DFT results

According to r²SCAN, Ca2SeS (space group P4/mmm) (600 K) has a lattice contribution to the thermal conductivity of 5.7 W/m-K, an isotopically pure lattice thermal conductivity of 5.8 W/m-K, a lattice thermal conductivity of a polycrystal with 100 nm grains of 3.9 W/m-K, a phonon thermal diffusivity of 3.5 mm²/s, a CV per unit volume of 1.65 MJ/(m³ K) and a mode-heat-capacity-weighted average anharmonic linewidth as a percentage of frequency of 2.8.
According to HSE06, the As 3d5/2 core level of AgSnO(AsO4) (space group C2/c) has a core-level binding energy referenced to the VBM of 42.92 eV.